{"compound": "PbGe2SeTe2", "space_group": "Immm, No. 71", "method": "r²SCAN", "volume [Å³ per atom]": 27.6}